DFT results

LaPd₂H₃ (No. 9) / HSE06 / calculated energy gap: 1.4 eV
Cs₂BaIn₂I₆ (No. 12) / r2SCAN+rVV10 / Cs 5p orbital occupancy per atom: 6.0 / centre of gravity of the occupied Cs 5p states with respect to the top of the valence band: -8.02 eV / Ba 5p orbital occupancy per atom: 6.0 / centre of gravity of the occupied Ba 5p states with respect to the top of the valence band: -12.88 eV / In 5s orbital occupancy per atom: 1.7 / centre of gravity of the occupied In 5s states with respect to the top of the valence band: -2.99 eV
InAlS₃ (No. 36) / r2SCAN+rVV10 / K_0: 46 GPa
TaPdPtCu (No. 119) / r2SCAN / shortest Pd–Cu bond length: 2.74 Å / shortest Ta–Pd bond length: 2.74 Å / shortest Ta–Pt bond length: 2.74 Å
Mg₆MnPt₅ (No. 71) / r2SCAN / saturation magnetization: 0.24 T / P(E_F): -17 %
TlTc(SO₄)₂ (No. 148) / r2SCAN / m_n* parallel to the (001) plane: 6.6 m_e
Cs₂H₃AsSeO₈ (No. 2) / r2SCAN / arsenic electric field gradient (V_zz): -11.1 ×10²¹ V/m² / (V_xx − V_yy)/V_zz at the As site: 0.34 / magnitude of e²qQ/h at the As site: 83.2 MHz / max. NQR freq. (As): 42.4 MHz / selenium electric field gradient (V_zz): 5.96 ×10²¹ V/m² / (V_xx − V_yy)/V_zz at the Se site: 0.38
Cs3PtO2 (Pnnm) / r2SCAN+rVV10 / stiffness matrix element C44: 12.8 GPa / stiffness matrix element C55: 10.4 GPa / stiffness matrix element C66: 22.4 GPa